With PBEsol, we obtain for AuCuO (space group P21/m) (+0.5% biaxial strain in the (100) plane) a total energy per atom referenced to zero strain of 0.084 meV/atom and a mean in-plane normal stress in the tension-positive convention of 0.187 GPa. Calculations on SrGa2 (strontium digallide) (space group P6/mmm) (+1.5% uniaxial strain along [1-100]) with MACE-MPA-0 (machine-learned potential) yield a total energy per atom referenced to zero strain of 1.622 meV/atom and a uniaxial tensile stress (negative in compression) of 1.311 GPa.